{"formula": "Si3N4 on the polar planes of Al0.25Ga0.75N", "case": "N dangling bond (backed by two Ga and one Al) (charge +1; 0.6 Å into the Al0.25Ga0.75N from the interface at the N face (000-1) of Al0.25Ga0.75N; nearest its centre are N at 0.0 Å, Si at 1.8 Å and Al at 1.9 Å) in a stack", "xc": "PBEsol on HSE06 geometries", "remark": "atoms' shifts narrowly missed their lab check; one small model of the interface; the defect has rebonded away from its first site", "defect-induced initial-state N 1s core-level shift for one atom 2.9 Å from the defect center [eV]": 0.15, "initial-state contribution to the defect-induced N 1s binding-energy shift ΔE_B of an individual atom 3.1 Å from the defect center (algebraically 3rd highest of 3 distinct shifts at that distance) [eV]": 0.32, "defect-induced initial-state N 1s binding-energy shift for one atom 3.1 Å from the defect center (2nd highest value among 3 site types at that distance) [eV]": 0.45, "defect-induced initial-state N 1s binding-energy shift for one atom 3.1 Å from the defect center (highest value among 3 site types at that distance) [eV]": 3.05, "initial-state contribution to the defect-induced N 1s binding-energy shift ΔE_B of an individual atom 3.2 Å from the defect center (algebraically 3rd highest of 3 distinct shifts at that distance) [eV]": 0.11, "defect-induced initial-state N 1s binding-energy shift for one atom 3.2 Å from the defect center (2nd highest value among 3 site types at that distance) [eV]": 0.23}
{"formula": "Ga substituting for As near the pseudomorphic In0.5Ga0.5As/InP(001) interface", "case": "at a depth of 3.8 Å in the In0.5Ga0.5As from interface 1, with 2 Ga + 2 In as nearest neighbors", "xc": "HSE06", "remark": "one site in one model; this method missed its lab check", "isotropic 69Ga hyperfine parameter at the most spin-polarized atom in charge state -1 [MHz]": -9.9}
{"formula": "parallel bilayer of GaSe-type InS on SnSe2 in AbC BccB stacking", "case": "stacking sequence read from the bottom up, capital letters denote anions, lattice-matched by strain", "xc": "r²SCAN+rVV10", "remark": "not checked against measurements", "computed bandgap [eV]": 1.1}
{"formula": "amorphous InGaZnO4 with 6.9 OH per nm²", "case": "reaction O-H* + W(NtBu)2(NMe2)2 → O-W(NtBu)2(NMe2)* + HNMe2 (first ligand exchange), 1.16 nm² cell", "xc": "rev-vdW-DF2//r²SCAN+rVV10", "remark": "not checked against measurements; one patch of a glass that a learned potential made", "reactant E_ad (negative for exothermic adsorption) [eV]": -1.13, "net energy change from isolated reactants to isolated products [eV]": -1.06, "ΔE_rxn (separated reactants → separated products, best site found) [eV]": -1.35, "net energy change for adsorption plus surface reaction, starting from separated reactants and excluding product desorption [eV]": -1.66, "volatile by-product desorption energy [eV]": 0.59}